DFT results

Calculations on Hg3Te2Cl2 (I2_13) with r²SCAN+rVV10 yield a magnetic moment of 0.00 μB per atom.
Calculations on Si2O(BO3)2 (Pnn2) with r²SCAN+rVV10 yield a magnetic moment of 0.00 μB per atom.
With r²SCAN, we obtain for Ti2Re (P-3m1) a magnetic moment of 0.00 μB per atom.
Calculations on TaNi2Ru (Cmcm) with GGA-PBEsol yield a magnetic moment of 0.00 μB per atom.
Calculations on InHf2GeTe2 (P6_3/mmc) with r²SCAN yield a magnetic moment of 0.00 μB per atom.
Calculations on Li6Tl2TiO6 (R-3) with GGA-PBEsol yield a magnetic moment of 0.00 μB per atom.
With r²SCAN+rVV10, we obtain for Ga7AlAs8 (F-43m) a magnetic moment of 0.00 μB per atom.
Calculations on TlTiTaO5 (Pnma) with r²SCAN yield a magnetic moment of 0.00 μB per atom.